Simulation summary

Zr$_2$Ta$_2$SiGe in Imma, #74 ((001) biaxial strain, ε = +2%) was studied in PET-OMAD-S (machine-learned potential), where its strain energy equals 12.12 meV/atom and its mean in-plane stress σ$_∥$ (positive = tensile) equals 5.256 GPa.

ScInAl$_2$N$_4$ in P$\bar{4}$m2, #115 ((001) biaxial strain, ε = +0.8%) was studied in mTASK, where its calculated E$_{gap}$ equals 3.13 eV.

Y₄BNS₂ in P2/m was studied in DFT (PBEsol), where its ρ(300 K) equals 46.5 μΩ cm.

Within TASK, Sc2ZnSnO6 in R3 is found to have a calculated minimum direct band gap of 4.740 eV.

Within DFT (r2SCAN), CsCdP in P$\bar{6}$m2, #187 is found to have a min. optical phonon freq. at Γ (imag. as negative) of 60.49 1/cm, an orientation-averaged phonon thermal conductivity at 300 K of 2.144 W/mK, a κ$_L$ perpendicular to c at 300 K of 2.684 W/mK, a c-axis κ$_{lat}$ at 300 K of 1.065 W/mK and an isotopically pure lattice thermal conductivity κ$_{pure}$ at 300 K, averaged over x, y and z of 2.165 W/mK.

Si3Te4 in R-3m was studied in HSE03, where its calculated E$_{gap}$ equals 0.00 eV.

TiNbCo$_4$Al$_2$ in Pmm2, #25 was studied in SevenNet-l3i5 (machine-learned potential), where its formation energy per atom equals -0.36 eV/atom.

Within DFT (PBEsol), TiVMoSnS$_8$ in P2/m, #10 is found to have a calculated E$_{gap}$ of 0.00 eV.

Ni2Ru3 in R-3m (on the lattice of Ni2Cu3) was studied in PBEsol+DMFT, where its largest persistent d-electron local moment in the paramagnet equals 0.151 Bohr magnetons, its maximum instantaneous local moment of a d shell equals 1.548 Bohr magnetons and its mass enhancement m*/m equals 1.316.

Cu$_2$ZnBr$_4$ in P$\bar{4}$2m, #111 (P = 4.5 GPa) was studied in DFT (PBEsol) (remark: without LO-TO splitting), where its highest Γ-point phonon frequency equals 235 1/cm.

Pb$_4$Se$_3$S in Cm, #8 (in the unit cell of Sn$_4$Se$_3$S) was studied in DFT-LDA, where its calculated minimum direct band gap equals 1.127 eV.

BaZrO3 in I4/mcm was studied in DFT (r2SCAN), where its unit cell dimension a equals 5.944 Å, its c equals 8.414 Å, its ρ$_{calc}$ equals 6.178 g/cm3, its average nearest-neighbor distance equals 2.265 Å, its smallest first-neighbour distance of zirconium equals 2.103 Å and its maximum distance from Zr to its first-shell neighbors equals 2.103 Å. As measured, BaZrO3 (Pm-3m) has a density of 6.26 g/cm³ (pycnometry).

Within DFT (PBEsol), La3Cu in P4/mmm is found to have an atomic volume of 28.0 Å^3/atom.

InSbSe$_3$ in Cmc2$_1$, #36 was studied in r2SCAN+D3(BJ), where its atomic volume equals 26.7 Å^3/atom.

Within PET-MAD-S 1.6 (machine-learned potential), Na$_5$H$_4$F in R$\bar{3}$m, #166 (remark: without LO-TO splitting) is found to have a highest Γ-point phonon frequency of 913 1/cm.

Within MACE-MPA-0 (machine-learned potential), C15 RbBi$_2$ is found to have an atomic volume of 38.1 Å^3/atom.